gas-phase dissociation AlMe2(NHMe) → AlMe(NHMe) + CH3
functional: PBE0-D3(BJ)//ωB97X-D3(BJ)
remark: not checked against measurements
bond dissociation energy D_0: 3.42 eV

splitting of CaBr(g) into atomic calcium and atomic bromine
functional: PBE0-D3(BJ)//ωB97X-D3(BJ)
remark: not checked against measurements
bond dissociation energy D_0: 3.70 eV

the gas-phase dissociation TiF2 → TiF + F
functional: PBE0-D3(BJ)//ωB97X-D3(BJ)
remark: not checked against measurements
bond dissociation energy D_0: 6.26 eV

dissociation of CH₂FCH₂ into C₂H₄ and F in the gas phase, parent molecule: 2-fluoroethyl radical
functional: CCSD(T)//ωB97X-D3(BJ)
remark: not checked against measurements
bond dissociation energy D_0: 1.93 eV

dissociation of RuF₂(CO)₂ into RuF(CO)₂ and F in the gas phase
functional: B2GP-PLYP-D3(BJ)//ωB97X-D3(BJ)
remark: not checked against measurements; a ground state's spin is unsure
bond dissociation energy D_0: 3.17 eV

the gas-phase dissociation TaF4(NCO) → TaF3(NCO) + F
functional: B2GP-PLYP-D3(BJ)//ωB97X-D3(BJ)
remark: not checked against measurements
bond dissociation energy D_0: 5.97 eV

the gas-phase dissociation HfCl4(OH2) → HfCl3(OH2) + Cl
functional: ωB97M-V//ωB97X-D3(BJ)
remark: not checked against measurements
bond dissociation energy D_0: 5.14 eV

the gas-phase dissociation CF3CF2CHF2 → CHF2CF2 + CF3, parent molecule: 1,1,1,2,2,3,3-heptafluoropropane
functional: ωB97M-V//ωB97X-D3(BJ)
remark: not checked against measurements
bond dissociation energy D_0: 4.05 eV

the gas-phase dissociation Ir(CO)3(NO) → Ir(CO)2(NO) + CO
functional: r2SCAN-D4//ωB97X-D3(BJ)
remark: not checked against measurements
bond dissociation energy D_0: 1.60 eV

gas-phase dissociation AlMe3(py) → AlMe2(py) + CH3, py: pyridine
functional: ωB97M-V//ωB97X-D3(BJ)
remark: not checked against measurements
bond dissociation energy D_0: 3.14 eV

dissociation of MnH(CO)₄ into Mn(CO)₄ and H in the gas phase
functional: r2SCAN-D4//ωB97X-D3(BJ)
remark: not checked against measurements; a ground state's spin is unsure
bond dissociation energy D_0: 2.70 eV

dissociation of gaseous ReO₃(OH) into ReO₃ and OH
functional: B2GP-PLYP-D3(BJ)//ωB97X-D3(BJ)
remark: not checked against measurements
bond dissociation energy D_0: 4.71 eV

gas-phase dissociation CH2(SiMe3)2 → CH2SiMe3 + SiMe3, parent molecule: bis(trimethylsilyl)methane
functional: B2GP-PLYP-D3(BJ)//ωB97X-D3(BJ)
remark: not checked against measurements
bond dissociation energy D_0: 3.89 eV

the gas-phase dissociation B(NMe3) → B + NMe3
functional: r2SCAN-D4//ωB97X-D3(BJ)
remark: not checked against measurements
bond dissociation energy D_0: 1.11 eV

dissociation of ICN into CI and N in the gas phase, parent molecule: cyanogen iodide
functional: CCSD(T)//ωB97X-D3(BJ)
remark: not checked against measurements
bond dissociation energy D_0: 8.16 eV

gas-phase dissociation B(OiPr) → B + OiPr
functional: B2GP-PLYP-D3(BJ)//ωB97X-D3(BJ)
remark: not checked against measurements
bond dissociation energy D_0: 6.32 eV